Task: estimate the HSEsol result for the (11-20) surface of Cd3Hg2Se5 in R3m (8.6 Å film).
Answer: electron affinity (EA) 4.4 eV